DFT-LDA predicts that NbWMo₂S₈ (No. 25) (remark: doubtful: it includes the strain energy of another functional's geometry) has an energy of formation of -1.11 eV/atom.
DFT (PBEsol) gives La2MnCoPb2 (P-4m2) an energy of formation of -0.17 eV/atom.
PET-MAD-S 1.6 (machine-learned potential) predicts that ordered In₀.₇₅Al₀.₂₅N (No. 215) has an energy of formation of -0.46 eV/atom.
DFT (PBEsol) gives Y₂ScInN₄ (No. 160) an energy of formation of -1.40 eV/atom.
DFT (PBEsol) gives ScTaGa₂As₂ (No. 22) an energy of formation of -0.48 eV/atom.
MACE-MPA-0 (machine-learned potential) gives ScGa₂AlO₆ (No. 8) an energy of formation of -2.71 eV/atom.
rev-vdW-DF2 gives ordered Ge₀.₅Sn₀.₅S (No. 99) an energy of formation of -0.32 eV/atom.
PET-OMat-S+D3(BJ) (machine-learned potential) predicts that TiSn3S3Se5 (Pm) has an energy of formation of -0.60 eV/atom.